Computed values

When a Ni substitutional on Hf in HfSiO₄ in I4₁/amd (charge -1, spin 3/2, about Cs symmetry, nucleus: Ni with 6 O at 1.99 to 2.13 Å, part of the defect and with the most spin) is calculated with PBEsol on HSE06 geometries (remark: transition-metal guests' couplings missed their lab check; much of the isotropic part may be the PAW potential's error; the orbital term is left out, and may be large), the isotropic ⁶¹Ni hyperfine coupling a is 52.0 MHz.